- gas-phase dissociation Ru(acac)(cod) → Ru(acac) + cod, acac: acetylacetonato, cod: 1,5-cyclooctadiene: r2SCAN-D4//ωB97X-D3(BJ) (remark: not checked against measurements; a ground state's spin is unsure) bond cleavage energy at 0 K 4.20 eV
- gas-phase PFBr2 fragmenting into PBr2 and atomic fluorine: r2SCAN-D4//ωB97X-D3(BJ) (remark: not checked against measurements) bond cleavage energy at 0 K 4.80 eV
- gas-phase WSCl fragmenting into WCl and atomic sulfur: CCSD(T)//ωB97X-D3(BJ) (remark: not checked against measurements) bond cleavage energy at 0 K 5.58 eV
- gas-phase dissociation ZnEt2(NH3) → ZnEt2 + NH3: PBE0-D3(BJ)//ωB97X-D3(BJ) (remark: not checked against measurements) bond cleavage energy at 0 K 0.32 eV
- gas-phase RuOBr3 fragmenting into RuBr3 and atomic oxygen: PBE0-D3(BJ)//ωB97X-D3(BJ) (remark: not checked against measurements) bond cleavage energy at 0 K 4.09 eV
- gas-phase dissociation TaCl4(dmp) → TaCl3(dmp) + Cl, dmp: 3-dimethylaminopropyl: PBE0-D3(BJ)//ωB97X-D3(BJ) (remark: not checked against measurements) bond cleavage energy at 0 K 3.80 eV
- gas-phase AlFCl2 fragmenting into AlFCl and atomic chlorine: CCSD(T)//ωB97X-D3(BJ) (remark: not checked against measurements) bond cleavage energy at 0 K 4.98 eV
- gas-phase MoSF4 fragmenting into MoF4 and atomic sulfur: r2SCAN-D4//ωB97X-D3(BJ) (remark: not checked against measurements) bond cleavage energy at 0 K 4.25 eV